r2SCAN meta-GGA run on LaCuAl (P-6m2, No. 187) finished: theoretical Eg = 0.0 eV
HSE06 hybrid DFT run on HfZrMo4O16 (C2), at 5 GPa finished: theoretical Eg = 4.4 eV